When O on As's site next to Sn on Ga's site in zinc-blende GaAs (F-43m) (charge +1, spin 1/2, about C3v symmetry, nucleus: As with 4 Ga at 2.45 to 2.46 Å, 6.26 Å from the atom with the most spin, mean of 3 alike) is calculated with DD-PBE0 on HSE06 geometries (remark: this charge is never the stable one), the ⁷⁵As nuclear quadrupole coupling constant is 7.47 MHz and the Voronoi spin population of the atom is 0.022 electrons.

When As on Ge's site next to Si on Ge's site in rutile GeO2 (P42/mnm) (charge 0, spin 1/2, about C2v symmetry, nucleus: As with 6 O at 1.94 to 1.95 Å, part of the defect and with the most spin) is calculated with hybrid DFT (HSE06) (remark: this charge is never the stable one), the ⁷⁵As nuclear quadrupole coupling constant is -25.5 MHz, the quadrupolar asymmetry parameter ηQ is 0.63, the Voronoi spin population of the atom is 0.285 electrons, the s-orbital spin population in the atom's PAW sphere is 0.321 electrons, the spin-up minus spin-down p occupation in the atom's PAW sphere is -0.012 electrons and the Nd↑ − Nd↓ in the atom's PAW sphere is -0.002 electrons.